Calculated properties

When orthorhombic RuCo3Mo4W2 [Amm2] is calculated with r2SCAN meta-GGA (remark: doubtful: the cell and its end members may not have kept one structure), the formation energy referenced to the I4mm phases of WMo2Co2 and WMo2Ru2 is -7.848 meV atom⁻¹.